Calculated properties

formula; case; functional; remark; S(attacked)–S(leaving) distance [Å]; d(S–Br) between the attacked atom and the Br from the molecule [Å]; r(Br_mol···H_transferred) [Å]; r(leaving S···transferred H) [Å]
amorphous-phase GeS2; reaction S-S + HBr → S-Br + H-S of one molecule with one S-S bond, at one 2.06 Å bond picked as typical, with the attacked S bonded to 1 S and 1 Ge, and the leaving S to 1 S and 1 Ge at an angle of 102° to the bond, in the product; r²SCAN+rVV10; a learned potential made the glass; 2.68; 2.28; 5.38; 1.35